Computed values

LDA run on half-Heusler YPtSb finished: formation energy = -1.26 eV atom⁻¹